Simulation summary

| formula | space group | case | functional | remark | result |
|---|---|---|---|---|---|
| monoclinic ordered Hf0.5Zr0.25Ti0.25O2 | Cm, monoclinic | - | GGA-PBEsol | - | directionally averaged hole effective mass (harmonic mean) 2.822 m0 |
| rhombohedral Mg6S4TeSe | R3, rhombohedral | - | GLLB-SC | - | directionally averaged hole effective mass (harmonic mean) 0.899 m0 |
| cubic BiTiBaNaO6 | F-43m, cubic | under an applied pressure of 12 GPa | GGA-PBE | doubtful | directionally averaged hole effective mass (harmonic mean) 1.287 m0 |
| trigonal Sc2Ge2Te5 | P-3m1, trigonal | - | r2SCAN+rVV10 | - | directionally averaged hole effective mass (harmonic mean) 0.616 m0 |
| Mg5Cd2O7 | I4/mmm | -3% biaxial strain in the (001) plane | GGA-PBE | - | directionally averaged hole effective mass (harmonic mean) 0.629 m0; strain energy 17.75 meV per atom; ⟨σ∥⟩ (tension positive) -9.020 GPa |
| tetragonal ordered Ba0.5Ca0.5TiO3 | P4/mmm, tetragonal | - | GGA-PBEsol | doubtful | directionally averaged hole effective mass (harmonic mean) 1.142 m0 |
| cubic lead fluoride PbF2 | Fm-3m, cubic | biaxial ε∥ = -1.2%, (001) plane | WC+SOC | doubtful | directionally averaged hole effective mass (harmonic mean) 4.746 m0 |
| LiSbOSe | R3m | - | r²SCAN | - | directionally averaged hole effective mass (harmonic mean) 0.604 m0 |
| monoclinic ordered Mg0.2Cd0.6Zn0.2Te | Cm, monoclinic | - | GGA-PBEsol | - | directionally averaged hole effective mass (harmonic mean) 0.206 m0 |
| cubic In2Ge2O7 | - | under an applied pressure of 6 GPa | r²SCAN | doubtful | directionally averaged hole effective mass (harmonic mean) 1.851 m0 |
| monoclinic ordered Sn0.5GeSi1.5N4 | C2/m, monoclinic | - | GGA-PBEsol | - | directionally averaged hole effective mass (harmonic mean) 0.647 m0; Hill-averaged shear modulus GH 187.1 GPa; isotropic Young's modulus in the Voigt–Reuss–Hill (VRH) scheme 451.0 GPa |
| spinel Ga2MgO4 | Fd-3m, cubic | biaxial ε∥ = +2%, (001) plane | GGA-PBE | doubtful | directionally averaged hole effective mass (harmonic mean) 1.473 m0 |
| monoclinic VMgAsO6 | Cm, monoclinic | under an applied pressure of 3 GPa | GGA-PBEsol | doubtful | directionally averaged hole effective mass (harmonic mean) 3.195 m0 |
| rhombohedral ordered In0.5GaAl0.5O3 | R3, rhombohedral | - | PBE+D3 | doubtful | directionally averaged hole effective mass (harmonic mean) 1.615 m0 |
| orthorhombic PHF2 | P212121, orthorhombic | biaxial ε∥ = -1.5%, (001) plane | r2SCAN+D3(BJ) | - | directionally averaged hole effective mass (harmonic mean) 1.051 m0; strain energy 1.356 meV per atom; ⟨σ∥⟩ (tension positive) -0.546 GPa |
| Sb2SeTe2 | - | sheet | WC | - | directionally averaged hole effective mass (harmonic mean) 0.528 m0 |